First-principles data

Task: estimate the hybrid DFT (HSE06) result for Ir incorporated on the Si sublattice in 4H-SiC (Si(h) site, total magnetization 0 μ_B (q = +1) and 1 μ_B (q = 0)) (remark: such values missed their lab check).
Answer: FWHM at 0 K of the luminescence from electron capture by a centre of charge +1 0.36 eV and photoluminescence linewidth at 0 K for recombination of a valence-band hole with the defect in charge state 0 0.36 eV

Task: estimate the DD-RSH-CAM result for B incorporated on the O sublattice in sinoite (Si2ON2).
Answer: shortest B–Si separation, defect charge 0 1.91 Å, off-centre displacement of the B atom at charge 0 0.50 Å, shortest B–Si separation, defect charge -1 1.86 Å, off-centre displacement of the B atom at charge -1 0.52 Å, shortest B–Si separation, defect charge -2 1.86 Å and off-centre displacement of the B atom at charge -2 0.58 Å

Task: estimate the rev-vdW-DF2//r2SCAN+rVV10 result for pyrrole adsorbed on α-cristobalite SiO2(101) with 2.4 OSiMe3 and 2.4 OH per nm² (0.61 intact molecules per nm²) (remark: not checked against measurements; one of several forms of this termination).
Answer: E_ads (negative for stable adsorption) -0.58 eV

Task: estimate the r2SCAN+rVV10 result for the reaction Hf-O + HF → Hf-F + H-O of one molecule with one Hf-O bond in HfO2 in the amorphous state (one typical site with d(Hf–O) = 2.17 Å, CN(attacked Hf) = 7 O, CN(leaving O) = 4 Hf, ∠Hf–O–Hf = 101°, 106° and 130° to this bond) (remark: this method missed its lab check on reaction energies; a learned potential made the glass; other bonds change too; the search is unsure in glasses with a metal; the molecule splits at another bond first; the attacked bond doesn't fully break).
Answer: ΔE_r with respect to the isolated gas molecule and the empty glass host (exothermic if < 0) -0.06 eV

Q: What does DFT (PBEsol) give for a single Mo adatom on Al(100) (remark: the same calculation in r2SCAN+rVV10 missed its lab check on metal adatoms; the adatom is metastable, as it's lower once it enters or rearranges the surface; functionals disagree on its spin)?
A: The E_ads (vs. isolated atom, negative = bound) is -4.683 eV.

Task: estimate the ωB97M-V/SMD//B3LYP-D4 result for the first intermediate in the aqueous cleavage of the Si-H bond of Si(SiH3)(NH2)(OH)-H (a cluster model of silicon with nitrogen) by HF2⁻ (3 further explicit waters, etchant at 1 mol/L, associative path; at this point: adduct).
Answer: Si-H WBO (bond to leaving group) 0.86, partial charge on the central Si from IAO population analysis 1.24 e, leaving-hydrogen IAO charge -0.21 e and Wiberg bond index of the newly formed Si–F bond 0.46

Q: What does r2SCAN+rVV10//rev-vdW-DF2 give for adsorbed C2H2 on Ni/Si-terminated NiSi(111) (remark: the same calculation in rev-vdW-DF2 missed its lab check)?
A: The adsorption energy (negative values indicate binding) is -3.17 eV and the formation energy with CH4(g) and H2(g) as reference states is 1.74 eV.

Q: What does detailed balance with unit sticking on RPBE//rev-vdW-DF2 give for CHICO adsorbed on Ru(0001) (remark: the same calculation in rev-vdW-DF2 missed its lab check on binding energies; some starts fell apart, so it may be short-lived)?
A: The log10 of the desorption rate constant in s⁻¹ at 200 °C is -0.4, the log10 of the desorption rate constant in s⁻¹ at 300 °C is 2.9 and the log10 of the desorption rate constant in s⁻¹ at 400 °C is 5.1.